{"formula": "alpha-LiAlO2", "sg": "R-3m", "case": "neutral fluorine in an interstitial position, 28-site supercell", "xc": "LDA", "net spin moment of the cell [μB]": 1, "largest spin moment on one atom [μB]": 0.414}
{"formula": "CdSnSb2", "sg": "R3m", "case": "gallium substituting for tin, 1 out of 7", "xc": "r²SCAN", "remark": "doubtful: it includes the strain energy of another functional's geometry", "substitution energy [eV]": -0.3}
{"formula": "Si2N2O", "sg": "Cmc21", "case": "(110) surface, 4.7 Å film", "xc": "PBE+D3(BJ)", "electron affinity [eV]": 3.1}
{"formula": "WSSe", "sg": "P-3m1", "case": "two-dimensional structure, thickness of 2 layers", "xc": "optB88-vdW", "hole mass (harmonic mean over directions) [m_e]": 1.161}
{"formula": "VAsBr", "sg": "P3m1", "case": "sheet, 2 layers", "xc": "PBE+D3(BJ)", "magnetic moment [μB/atom]": 0.2}
{"formula": "CdI2-type HfS2", "xc": "PBE+D3(BJ)", "volume [Å³/atom]": 22}
{"formula": "TiSnSe4", "sg": "P2/m", "xc": "LDA", "remark": "doubtful: it includes the strain energy of another functional's geometry", "formation energy [eV/atom]": -0.7}
{"formula": "ZrSnSe4", "case": "two-dimensional structure", "xc": "PBEsol", "density of states within about 0.4 eV of the Fermi level [states/eV per atom]": 0.209}
{"formula": "TaVO5", "sg": "P21/m", "case": "N substituting for O (site 2 of 5), 5% N", "xc": "r²SCAN", "net spin moment of the cell [μB]": 1, "largest spin moment on one atom [μB]": 0.526}
{"formula": "(001) rock-salt HfN surface", "case": "thickness t = 4.5 Å", "xc": "r²SCAN+D3(BJ)-ATM", "surface energy [J/m2]": 1.9}
{"formula": "(010) TiMo surface", "sg": "Cmmm", "case": "thickness t = 4.7 Å", "xc": "r²SCAN+SOC", "work function [eV]": 4.7}
{"formula": "TaNbS4", "sg": "P2/m", "xc": "PBE+D3(BJ)", "lattice constant a [Å]": 5.748, "lattice constant b [Å]": 3.323, "lattice constant c [Å]": 5.757, "density [g/cm³]": 6.072, "mean distance to the nearest neighbour [Å]": 2.464, "β of the conventional cell [°]": 90.07}
{"formula": "NbWSi4", "sg": "P-1", "xc": "r²SCAN", "bulk modulus [GPa]": 204}
{"formula": "GeSb2S4", "sg": "R3m", "case": "Mg substituting for Sb (site 1 of 2), 1 in 8", "xc": "rev-vdW-DF2", "lattice constant a [Å]": 3.824, "lattice constant c [Å]": 37.73, "mean distance from the doped site to its 6 nearest neighbours [Å]": 2.656, "change in volume per atom [%]": -1.950}
{"formula": "hexagonal Na3Bi", "sg": "P63/mmc", "case": "(0001) surface, 19.3 Å film", "xc": "MS2", "electron affinity [eV]": 2.7}
{"formula": "NaMgF3", "sg": "Pnma", "case": "(001) surface, 10.7 Å film", "xc": "HSE06@PBE", "calculated band gap [eV]": 8.2}
{"formula": "(100) BAl2As2Sb surface", "sg": "Imm2", "case": "thickness t = 3.9 Å", "xc": "PBEsol", "surface energy [J/m2]": 0.7}
{"formula": "Mo4S3Se5", "sg": "P3m1", "xc": "GFN1-xTB (tight binding)", "remark": "doubtful: it relaxed to a cell whose proportions differ from the given one's by over 8%", "calculated gap between filled and empty levels [eV]": 0.067}
{"formula": "ordered SiSe0.5S1.5", "sg": "Cm", "xc": "RPBE+D3", "remark": "doubtful: it includes the strain energy of another functional's geometry", "formation energy [eV/atom]": -0.7}
{"formula": "ordered ZnS0.5Se0.5", "sg": "P-4m2", "case": "neutral selenium antisite on the sulfur site, (001)-oriented, in-plane biaxial strain of +3%, supercell size 32 atoms", "xc": "PBE", "mean outward shift of the defect site's first shell of neighbours [Å]": 0.090, "largest shift of a host atom [Å]": 0.091}
{"formula": "wurtzite MgO", "sg": "P63mc", "case": "neutral fluorine in an interstitial position, 36-site supercell", "experimental value": "undoped MgO (rocksalt, Fm-3m): band gap 7.77 eV (300 K)", "xc": "PBE", "calculated widest gap near the Fermi level [eV]": 3.470, "calculated gap between filled and empty levels [eV]": 0.000}
{"formula": "ordered Si0.5Ge2.5N4", "sg": "Cc", "case": "oxygen substituting for nitrogen (site 6 of 8), 1 out of 16", "xc": "r²SCAN", "substitution energy [eV]": 0.0}
{"formula": "(100) MgSiO3 surface", "sg": "C2/m", "case": "thickness t = 12.3 Å", "xc": "PBEsol", "mean distance to the nearest neighbour [Å]": 1.711, "distance between the film's outermost nuclei [Å]": 11.93, "shortest distance between two atoms [Å]": 1.600}
{"formula": "TaWO4", "sg": "Cmmm", "xc": "PBEsol", "lattice constant a [Å]": 7.003, "lattice constant b [Å]": 7.046, "lattice constant c [Å]": 2.756, "density [g/cm³]": 10.47, "mean distance to the nearest neighbour [Å]": 1.994, "shortest distance between two atoms [Å]": 1.976}
{"formula": "TiNbO4", "sg": "P-421m", "xc": "PBEsol", "formation energy [eV/atom]": -2.9}
{"formula": "MgCdZn2Se4", "sg": "Pm", "xc": "PBEsol", "lattice constant a [Å]": 7.090, "lattice constant b [Å]": 4.107, "lattice constant c [Å]": 7.164, "β of the conventional cell [°]": 109.2}
{"formula": "rock-salt AlN", "experimental value": "AlN (2H, P63mc): band gap 6.2 eV (300 K)", "xc": "HSE06", "calculated band gap [eV]": 6.0}
{"formula": "ordered InTe0.5Se0.5", "sg": "R3m", "case": "two-dimensional structure, layer count 1", "xc": "HSE06@PBE", "remark": "doubtful", "electron affinity [eV]": 3.9}
{"formula": "SiO2", "case": "(0001) surface slab, around 7 angstroms thick, outermost oxygen swapped out for sulfur", "xc": "PBE0@PBE", "electron affinity [eV]": 3.5}
{"formula": "ordered Rb4Sn0.5Ge0.5S4", "sg": "F-43m", "xc": "PBE", "remark": "doubtful: it includes the strain energy of another functional's geometry", "energy of mixing from Rb4GeS4 and Rb4SnS4 in the P-43m structure [meV/atom]": 2.405}
{"formula": "Al4Sb3As", "sg": "P-43m", "xc": "PBEsol", "bulk modulus [GPa]": 58}
{"formula": "ordered Ga0.5Al0.5N", "sg": "P3m1", "case": "neutral aluminum interstitial, 36-site supercell", "xc": "PBEsol", "net spin moment of the cell [μB]": 1, "largest spin moment on one atom [μB]": 0.212}